Computed values

Nb₂CN (P3̄m1), neutral Nb vacancy (V_Nb), 36-atom supercell by DFT-r2SCAN → N(E) within ~0.4 eV of EF 0.345 states/eV per atom
Fe₆PtPd (P4/mmm), Fe-site Ru (Ru_Fe) (next to 8 Fe and 4 Pt), dopant: Ru, 4.17% by DFT-PBE → N(E) within ~0.4 eV of EF 1.050 states/eV per atom, spin polarization near EF -45.57 %, total magnetization of the cell 64.3 Bohr magnetons, largest single-site spin moment (m_max) 2.798 Bohr magnetons
TiMoS₄ (R3m) by r²SCAN+D3(BJ) → N(E) within ~0.4 eV of EF 0.272 states/eV per atom
NbWCSi (Pmm2) by DFT-PBE → N(E) within ~0.4 eV of EF 0.439 states/eV per atom
Sn₂Si₃C₄Ge (P3m1), C-site B (B_C) (next to 3 Si and 1 Sn), 1/16 substitution by DFT-r2SCAN → N(E) within ~0.4 eV of EF 0.046 states/eV per atom
RuCoNi2Si8 (P4/mmm), neutral Co interstitial, 24-atom cell by DFT-r2SCAN → N(E) within ~0.4 eV of EF 0.275 states/eV per atom
HfZrTi2Si8 (C2), Al substituting for Si (site 4 of 6), 1 in 24 by DFT-r2SCAN → N(E) within ~0.4 eV of EF 0.241 states/eV per atom
CoNi₃Si₈ (Cmmm) by DFT-PBE → N(E) within ~0.4 eV of EF 0.199 states/eV per atom
Ag₁₂Sn₃Sb (Pmm2), Ag-site Mg (Mg_Ag) (site 3 of 8), dopant: Mg, 8.33% by r²SCAN+rVV10 → N(E) within ~0.4 eV of EF 0.242 states/eV per atom
HfZrTiSe₆ (P3m1), Hf-site Sc (Sc_Hf), 1/4 substitution by optB88-vdW (remark: doubtful: the average over energy may be far from the value at the Fermi level itself, and can even change the other way) → N(E) within ~0.4 eV of EF 0.236 states/eV per atom
PtPdTe₂Se₂ (Pm), neutral Pt vacancy (V_Pt), 24-atom supercell by DFT-PBE → N(E) within ~0.4 eV of EF 0.453 states/eV per atom
CoCu (R3̄m) by DFT-PBE → N(E) within ~0.4 eV of EF 0.957 states/eV per atom, spin polarization near EF -61.20 %, largest single-site spin moment (m_max) 1.511 Bohr magnetons
GaAlNAs (R3m), Al-site Sn (Sn_Al), 1/7 substitution by DFT-PBE → N(E) within ~0.4 eV of EF 0.101 states/eV per atom
bcc In by DFT-PBEsol → N(E) within ~0.4 eV of EF 0.455 states/eV per atom
FePd (P6₃/mmc), neutral Pd vacancy (V_Pd), 36-atom supercell by DFT-PBEsol → N(E) within ~0.4 eV of EF 0.928 states/eV per atom, spin polarization near EF -60.21 %, total magnetization of the cell 56.66 Bohr magnetons, largest single-site spin moment (m_max) 2.880 Bohr magnetons
ordered Ta₀.₅Nb₀.₅N (P3m1), Ta-site Mo (Mo_Ta) (site 3 of 3), dopant: Mo, 16.7% by DFT-PBEsol → N(E) within ~0.4 eV of EF 0.247 states/eV per atom